We ran r2SCAN on HSE06 geometries on the O-H pair (O_N–H_i) in BN (F-43m, cubic) (charge +1, spin 1/2, about C3v symmetry, nucleus: B with 4 N at 1.55 to 1.59 Å, 2.68 Å from the atom with the most spin, mean of 6 alike) (remark: this charge is never the stable one; in a test radical the isotropic part was over 25% off the all-electron value) and found that its ¹¹B isotropic HFCC is 2.95 MHz and its b(¹¹B) (A∥ = a + 2b) is 1.08 MHz.